Simulation summary

formula; space group; system; theory; remark; result
orthorhombic CsTbSiS₄; P2₁2₁2₁, #19; temperature: 300 K; r²SCAN+rVV10; -; "a-axis κ_ph within one 100 nm crystallite 0.85 W/mK; κ_L along b in a single 100 nm grain 1.4 W/mK; lattice thermal conductivity along the c axis within a single 100 nm grain 0.41 W/mK"
Er2O2Se; P-3m1; at 600 K; r²SCAN; -; "phonon frequency below which 50% of the heat is carried for a grain size of 100 nm 92 1/cm; phonon frequency below which 90% of the heat is carried for a grain size of 100 nm 154 1/cm"
triclinic Rb₄In₂S₅; P1̄, #2; -; r²SCAN+rVV10; -; "mean on-site interatomic force constant (IFC) for Rb 29 N/m; mean on-site interatomic force constant (IFC) for In 172 N/m; mean on-site interatomic force constant (IFC) for S 96 N/m"
orthorhombic BaP₄Te₂; Pnma, #62; -; r²SCAN; -; "electron-phonon contribution to the band gap temperature coefficient at 300 K (fixed lattice) -0.53 meV/K; band gap ZPR at fixed lattice parameters -81 meV; electron-phonon renormalization of the band gap at 300 K (fixed lattice) -199 meV"
rhombohedral KTmS₂; R3̄m, #166; electron transport; r²SCAN + SOC; -; "Seebeck coefficient at 900 K and a carrier concentration of 1e+18 cm⁻³ -683 uV/K; Seebeck coefficient at 900 K and a carrier concentration of 1e+19 cm⁻³ -485 uV/K; Seebeck coefficient at 900 K and a carrier concentration of 1e+20 cm⁻³ -290 uV/K; Seebeck coefficient at 900 K and a carrier concentration of 1e+21 cm⁻³ -120 uV/K"
monoclinic AgRu(PO₄)₂; C2/m, #12; temperature: 600 K; r²SCAN; -; "median MFP of heat-carrying phonons 2.0 nm; thermal-conductivity-weighted median phonon group velocity 2.6 km s⁻¹; median relaxation time τ of the heat carriers 0.73 ps"
hexagonal NaBaP; P6̄2m, #189; free holes; HSE06 + SOC; -; "Seebeck coefficient at 900 K and a carrier concentration of 1e+18 cm⁻³ 649 uV/K; Seebeck coefficient at 900 K and a carrier concentration of 1e+19 cm⁻³ 452 uV/K; Seebeck coefficient at 900 K and a carrier concentration of 1e+20 cm⁻³ 272 uV/K; Seebeck coefficient at 900 K and a carrier concentration of 1e+21 cm⁻³ 153 uV/K"
Ni2In3; P-3m1; at 600 K; r²SCAN; -; "median MFP of heat-carrying phonons 9.4 nm; thermal-conductivity-weighted median phonon group velocity 2.2 km s⁻¹; median relaxation time τ of the heat carriers 3.8 ps"
Bi2GeSe4; R3m; -; r²SCAN + SOC; The undoped crystal's own electrons and holes change the coefficient by 10 μV/K or more up to 10¹⁹ per cm³ at 300 K, up to 10²⁰ at 600 K and up to 10²⁰ at 900 K, and the second set's often at heavier doping and lower temperature too. Those values, of which some even have their sign reversed, hang on the overlap, and on giving electrons and holes the same relaxation time. r2SCAN can close a real gap. HSE06 gives these bands a gap of 0.03 eV; "intrinsic S_aa(300 K) 21 uV/K; intrinsic S_aa(600 K) 3 uV/K; intrinsic S_aa(900 K) -20 uV/K; thermoelectric power of the undoped crystal parallel to the c axis at 300 K 130 uV/K; thermoelectric power of the undoped crystal parallel to the c axis at 600 K 131 uV/K; thermoelectric power of the undoped crystal parallel to the c axis at 900 K 77 uV/K"
triclinic TiV₃O₈; P1, #1; -; r²SCAN+U and HSE06; signs depend on the cell's orientation; "piezoelectric coefficient e11 0.14 C m⁻²; piezoelectric coefficient e12 0.00 C m⁻²; piezoelectric coefficient e13 0.08 C m⁻²; piezoelectric coefficient e14 0.04 C m⁻²; piezoelectric coefficient e15 -0.08 C m⁻²; piezoelectric coefficient e16 -0.04 C m⁻²"
monoclinic Cu₂CdGeSeS₃; Cm, #8; electron transport; r²SCAN + SOC; The undoped crystal's own electrons and holes change the coefficient by 10 μV/K or more up to 10¹⁸ per cm³ at 900 K, and the second set's often at heavier doping and lower temperature too. Those values hang on the gap, and on giving electrons and holes the same relaxation time. r2SCAN usually makes a gap too narrow. HSE06 gives these bands a gap of 1.40 eV; "Seebeck coefficient at 600 K and a carrier concentration of 1e+18 cm⁻³ -325 uV/K; Seebeck coefficient at 600 K and a carrier concentration of 1e+19 cm⁻³ -153 uV/K; Seebeck coefficient at 600 K and a carrier concentration of 1e+20 cm⁻³ -68 uV/K"
MgGa2SnAs4; I-42m; at 600 K; r²SCAN+rVV10; -; "median MFP of heat-carrying phonons 110 nm; thermal-conductivity-weighted median phonon group velocity 2.3 km s⁻¹; median relaxation time τ of the heat carriers 44 ps"